Computed values

La2Pt3Ag3 in Amm2 | DFT-r2SCAN | longest Ag–neighbour distance in the first coordination sphere: 3.563 angstrom
C6H14AgN4O12 in P-1, +2% biaxial strain in the (001) plane | r²SCAN+D3(BJ) | longest Ag–neighbour distance in the first coordination sphere: 2.193 angstrom | out-of-plane strain ε⊥ for the (001) orientation: -1.503 %
monoclinic C2H3AgClN in #11, at p = 1.5 GPa | HSE06+D3 | longest Ag–neighbour distance in the first coordination sphere: 2.044 angstrom | ΔV/V0: -9.829 %
Ag5Se2Cl in C2/m, +1.6% biaxial strain in the (001) plane | DFT-HSE06 | longest Ag–neighbour distance in the first coordination sphere: 3.530 angstrom | out-of-plane strain ε⊥ for the (001) orientation: -2.235 %
monoclinic Ni3AgSb2Bi in #8, under uniaxial strain of -1.5% in the [001] direction | DFT-r2SCAN | longest Ag–neighbour distance in the first coordination sphere: 3.322 angstrom | strain averaged over the two transverse directions: 0.576 %
orthorhombic Ag2GeSSe2 in #36, (001) in-plane biaxial strain of +1.2% | DFT-HSE06 | longest Ag–neighbour distance in the first coordination sphere: 2.764 angstrom | out-of-plane strain ε⊥ for the (001) orientation: -1.035 %
monoclinic Pt2NiAgCo8 in #10, under uniaxial strain of -2% in the [010] direction | DFT-PBEsol | longest Ag–neighbour distance in the first coordination sphere: 2.747 angstrom | strain averaged over the two transverse directions: 0.867 %
orthorhombic Y3AgPd2Si2Ge in #38, under uniaxial strain of +2% in the [100] direction | DFT-r2SCAN | longest Ag–neighbour distance in the first coordination sphere: 3.279 angstrom | strain averaged over the two transverse directions: -0.817 %
orthorhombic PdAgCuS4 in #74, at p = 1.5 GPa | DFT-r2SCAN | longest Ag–neighbour distance in the first coordination sphere: 2.472 angstrom | ΔV/V0: -1.851 %
AgFeSnSe4 in Imma, +2% biaxial strain in the (001) plane | DFT-PBEsol | longest Ag–neighbour distance in the first coordination sphere: 2.605 angstrom | out-of-plane strain ε⊥ for the (001) orientation: -2.459 %
Ag3AuCd2O8 in P-1 | DFT-r2SCAN | longest Ag–neighbour distance in the first coordination sphere: 2.014 angstrom
orthorhombic RbAg3I6 in #65, at p = 1.5 GPa | DFT-r2SCAN | longest Ag–neighbour distance in the first coordination sphere: 3.023 angstrom | ΔV/V0: -6.618 %